DFT results

compound, symmetry, theory, result
tetragonal intermetallic Ti2AgAl, "P4/mmm, No. 123", r²SCAN, local magnetic moment on Ti 0.83 μ_B; local magnetic moment on Ag 0.05 μ_B
monoclinic potassium lanthanum neptunium telluride (K3LaNp2Te6), "C2/m, No. 12", r2SCAN+rVV10, local magnetic moment on Np 3.86 μ_B
orthorhombic intermetallic CeIn2, "Imma, No. 74", r²SCAN, local magnetic moment on Ce 1.22 μ_B
monoclinic silver nickel fluoride (Ag5Ni2F12), "C2/m, No. 12", r2SCAN+U, local magnetic moment on Ni 1.72 μ_B
Co2NiRh3, Cmmm, r²SCAN, local magnetic moment on Ni 0.95 μ_B
monoclinic rubidium zinc plutonium fluoride (Rb2Zn3PuF12), "C2/m, No. 12", r2SCAN+U, local magnetic moment on Pu 3.61 μ_B
triclinic Na4Al3Cr(P2O7)4, "P1, No. 1", r2SCAN+U, local magnetic moment on Cr 2.40 μ_B
Na4ScPu3Se8, R-3m, r2SCAN+rVV10, local magnetic moment on Sc 0.04 μ_B; local magnetic moment on Pu 4.81 μ_B
rhombohedral cesium copper plutonium oxide (Cs2Cu2PuO6), "R-3m, No. 166", r²SCAN, local magnetic moment on Cu -0.43 μ_B; local magnetic moment on Pu 1.77 μ_B; local magnetic moment on O -0.20 μ_B
orthorhombic intermetallic YSc, "Pmma, No. 51", r²SCAN, local magnetic moment on Y 0.34 μ_B; local magnetic moment on Sc 0.51 μ_B
triclinic C18H22CoN4O16, "P-1, No. 2", r2SCAN+rVV10, local magnetic moment on Co 2.58 μ_B
rhombohedral magnesium iron ruthenium oxide (Mg2FeRuO6), "R3, No. 146", r2SCAN+U, local magnetic moment on Fe 3.85 μ_B; local magnetic moment on Ru -1.46 μ_B
Rb3U3NpS8, R-3m, r2SCAN+rVV10, local magnetic moment on U 2.38 μ_B; local magnetic moment on Np 3.58 μ_B
monoclinic VH2P3O10, "P21/c, No. 14", r2SCAN+U, local magnetic moment on V 1.54 μ_B
tetragonal rhodium vanadium germanide (Rh2VGe), "I4/mmm, No. 139", r²SCAN, local magnetic moment on Rh 0.04 μ_B
cubic intermetallic FeRuIrGa, "F-43m, No. 216", r²SCAN, local magnetic moment on Fe 3.31 μ_B; local magnetic moment on Ru 0.57 μ_B; local magnetic moment on Ir 0.39 μ_B
Sc3Mn2Co7, R-3m, r²SCAN, local magnetic moment on Mn 3.29 μ_B
CaRhSb2, P4/nmm, r²SCAN, local magnetic moment on Rh 0.26 μ_B
cubic intermetallic Hf6InSn, "Pm-3, No. 200", r²SCAN, local magnetic moment on Hf 0.06 μ_B
Ba3LaPt2O9, C2/c, r²SCAN, local magnetic moment on Pt 0.17 μ_B
orthorhombic intermetallic Ti2VIr3, "Pmmm, No. 47", r²SCAN, local magnetic moment on Ti -0.09 μ_B; local magnetic moment on V 0.88 μ_B
orthorhombic intermetallic Mn6FeRu, "Cmmm, No. 65", r²SCAN, local magnetic moment on Fe 2.64 μ_B; local magnetic moment on Ru 0.33 μ_B
TiNi12, I4/mmm, r²SCAN, local magnetic moment on Ti -0.41 μ_B
tetragonal intermetallic Sc4FePt3, "P4/mmm, No. 123", r²SCAN, local magnetic moment on Fe 2.37 μ_B